| compound | symmetry | case | functional | remark | result |
|---|---|---|---|---|---|
| Y<sub>2</sub>Au<sub>2</sub>ZnHg<sub>2</sub> | #2 | P-1 chemical order, 25% hetero-pairs | r²SCAN | doubtful: a label or description may not fit the structure that was computed | electronic density of states near the Fermi level (within about 0.4 eV) 0.479 states/eV per atom; configurational energy (Cm ordering taken as zero) 14.95 meV per atom |
| Cr2TiNbN4 | P2/m | spins up-up-down | PBEsol | - | electronic density of states near the Fermi level (within about 0.4 eV) 0.485 states/eV per atom; spin polarisation in the vicinity of the Fermi level -4.26 %; maximum spin magnetic moment on a single atom 2.038 μ_B; ΔE relative to the FM-initialised state 31.46 meV per Cr atom |
| ZrTa<sub>2</sub>Fe<sub>3</sub> | #123 | spins antiparallel between neighbouring (100) planes | BEEF-vdW | - | electronic density of states near the Fermi level (within about 0.4 eV) 0.848 states/eV per atom; maximum spin magnetic moment on a single atom 1.118 μ_B; total energy with respect to the ferromagnetically initialised solution 8.28 meV per Fe atom |
| NbGe<sub>7</sub>C<sub>8</sub> | #156 | - | PBEsol | doubtful: the average over energy may be far from the value at the Fermi level itself, and can even change the other way | electronic density of states near the Fermi level (within about 0.4 eV) 0.127 states/eV per atom |
| ordered VRhAs<sub>0.75</sub>P<sub>0.25</sub> | #6 | at the lattice parameters of Nb<sub>4</sub>Rh<sub>4</sub>As<sub>3</sub>P | PBEsol | - | electronic density of states near the Fermi level (within about 0.4 eV) 0.805 states/eV per atom; spin polarisation in the vicinity of the Fermi level 35.47 %; maximum spin magnetic moment on a single atom 0.979 μ_B |
| Au<sub>7</sub>Cu<sub>2</sub>In<sub>2</sub> | #12 | - | r²SCAN | - | electronic density of states near the Fermi level (within about 0.4 eV) 0.258 states/eV per atom |
| InGa3Sb3As7 | R3m | - | r²SCAN | doubtful: it relaxed to a cell whose proportions differ from the given one's by over 8% | electronic density of states near the Fermi level (within about 0.4 eV) 0.221 states/eV per atom |
| Au<sub>6</sub>InSn | #69 | - | PBEsol | - | electronic density of states near the Fermi level (within about 0.4 eV) 0.330 states/eV per atom |
| Sn<sub>6</sub>Ge<sub>7</sub>Pb<sub>3</sub> | #6 | - | r²SCAN | - | electronic density of states near the Fermi level (within about 0.4 eV) 0.173 states/eV per atom |
| Ba2SrZn3In9 | Fmm2 | - | HSE06 | - | electronic density of states near the Fermi level (within about 0.4 eV) 0.285 states/eV per atom |
| V<sub>5</sub>Ni | #194 | +1.8% [1-100]/[0001] shear strain | AM05 | - | electronic density of states near the Fermi level (within about 0.4 eV) 1.196 states/eV per atom |
| ScAu<sub>6</sub>Zn | #12 | ordered P4/mmm structure | PBEsol | - | electronic density of states near the Fermi level (within about 0.4 eV) 0.499 states/eV per atom |
| HfRhPb | #62 | - | HSE06 | - | electronic density of states near the Fermi level (within about 0.4 eV) 0.452 states/eV per atom |
| Ti<sub>2</sub>O<sub>3</sub> (titanium(III) oxide) | #206 | at the lattice parameters of Mn<sub>2</sub>O<sub>3</sub> | PBEsol+SOC | - | electronic density of states near the Fermi level (within about 0.4 eV) 0.714 states/eV per atom; maximum spin magnetic moment on a single atom 0.905 μ_B; maximum absolute local orbital moment 0.016 μ_B |
| NbPt<sub>3</sub>S<sub>3</sub>Se<sub>5</sub> | #156 | under uniaxial strain of +2.25% in the [0001] direction, other dimensions fixed | HSE06+D3(BJ) | - | electronic density of states near the Fermi level (within about 0.4 eV) 0.232 states/eV per atom |
| VW<sub>4</sub>Si<sub>3</sub> | #140 | - | OFR2 | - | electronic density of states near the Fermi level (within about 0.4 eV) 0.538 states/eV per atom |